PBE run on cubic Al4As3P in P-43m, zinc substitutional on aluminum, site fraction 1/16 finished: lattice parameter a = 5.676 angstrom, average distance from the dopant site to its 4 nearest neighbors = 2.454 angstrom, per-atom volume change ΔV/V0 = -0.102 %
r²SCAN run on orthorhombic Ag2SO4 in Fddd, (010) surface, 8.5 Å film finished: IP = 6.39 eV